First-principles data

Si–N bond cleavage by F⁻ in the silicon nitride cluster model Si(NH2)2(OH)-NHSiH3 in aqueous solution (no additional explicit H2O molecules, 1 mol/L etchant, associative route) was studied in ωB97M-V/SMD//B3LYP-D4 (remark: this method missed its lab check; with so few waters the separated reactants lie too high, so the etchant seems too reactive), where its free energy of the pre-reaction complex with respect to the isolated reactants at 25 °C equals -25.3 kJ mol⁻¹, its ΔG of TS1 for Si-F bond formation at 25 °C with respect to the separate reactants equals 7.7 kJ mol⁻¹, its relative Gibbs energy of the intermediate adduct (25 °C, separated reactants taken as zero) equals -28.3 kJ mol⁻¹, its relative Gibbs energy of TS2 (Si-N cleavage and H transfer, 25 °C, separated reactants = 0) equals 44.1 kJ mol⁻¹ and its G_rel of the product complex (25 °C, reference: infinitely separated reactants) equals -37.3 kJ mol⁻¹.
polar orthorhombic (Pca21) ZrO2 with Y on 6.25% of the cation sites and H on 3.12% of the anion sites (stress-free, one quasi-random Zr30Y2O62H2 cell, uniform polarization reversal with oxygen crossing the cation planes, through Pbcm) was studied in r2SCAN+rVV10, where its mean anion displacement relative to the cations equals 0.720 Å and its average dynamical charge per anion along the switching path equals -1.94 e.
In on Si's site near the interface of Si3N4 on Si(001) (3.9 Å into the Si from interface 1) was studied in HISS (remark: one site in one model; shallow levels aren't counted), where its stable defect charge at EF − EV = 0, with EV that of Si equals 1 e and its equilibrium defect charge for the Fermi level at EC of Si equals -1 e.
Within ωB97M-V//ωB97X-D3(BJ), the gas-phase dissociation GaCl2(hmds)⁺ → GaCl(hmds)⁺ + Cl (hmds: bis(trimethylsilyl)amido) (remark: not checked against measurements) is found to have a ΔE_diss(0 K) of 2.34 eV.